First-principles data

crystal  case  functional  remark  ¹¹⁵In quadrupolar coupling constant C_Q [MHz]  asymmetry parameter η of the electric field gradient tensor
amorphous InGaZnO4  In atom (bonded to 6 O; 3.63 Å from the defect) at an O vacancy (charge 0; the missing O was bonded to 3 In and 1 Zn; nearest metals In at 1.3 Å, In at 2.1 Å, Zn at 2.2 Å, In at 2.9 Å and Ga at 3.0 Å)  r2SCAN  such values missed their lab check, which had only other elements; a learned potential made the glass  161  0.80